Q: What does r²SCAN give for CsF2I in P6_3/mmc (remark: without LO-TO splitting)?
A: The maximum zone-center phonon frequency (no LO-TO splitting) is 460 cm⁻¹.

Task: estimate the GGA-PBEsol result for BrI5KNa2Y in P1 (with the lattice vectors of Na2YAgI5Br) (remark: without LO-TO splitting).
Answer: maximum zone-center phonon frequency (no LO-TO splitting) 192 cm⁻¹